DFT results

## CuAu-ordered copper indium disulfide
PBEsol results
bulk modulus B_0: 76 GPa
lab value: CuInS2 (chalcopyrite, I-42d): bulk modulus 71.1 GPa

## Zr4SiN5 (R-3m, rhombohedral)
PET-OMat-S (machine-learned potential) results
bulk modulus B_0: 228 GPa

## Ag5Ni3 (P2/m)
PBEsol results
bulk modulus B_0: 147 GPa

## TlAuPdZr (F-43m, cubic)
PBEsol results
bulk modulus B_0: 146 GPa